Calculated properties

ordered ZrSn0.25Si0.25Ge0.5 (Cm) by MS0 => average DOS within approximately ±0.4 eV of the Fermi level 0.332 states/eV per atom
ordered Ga0.4Al0.6 (R-3m) by r²SCAN => formation enthalpy 0.07 eV/atom
AgCuF6 (P312), neutral vacant F site, 24 atoms per supercell by N12 (remark: doubtful) => net spin magnetic moment per cell 0.000 Bohr magnetons, largest local spin magnetic moment μ_spin 0.001 Bohr magnetons
MnFeCoPd (110) surface (P4mm), film thickness 7.7 Å by BLYP => average DOS within approximately ±0.2 eV of the Fermi level 0.920 states/eV per atom, electron spin polarization in an energy window around EF -23.37 %, largest local spin magnetic moment μ_spin 3.908 Bohr magnetons